Calculated properties

| compound | symmetry | method | DOS at the Fermi level [per eV per atom] |
|---|---|---|---|
| In₅Pd₆Ba₃ | Immm | r2SCAN | 0.48 |